Computed values

Task: estimate the RPBE on rescaled r2SCAN geometries result for S trapped at a vacancy of Zr in ZrSi2 [Cmcm] (remark: not checked against measurements).
Answer: base-10 logarithm of the number of vacancies per host atom needed to bind half of the sulfur atoms at 100 °C -31.0, base-10 logarithm of the number of vacancies per host atom needed to bind half of the sulfur atoms at 400 °C -17.5 and base-10 logarithm of the number of vacancies per host atom needed to bind half of the sulfur atoms at 800 °C -11.1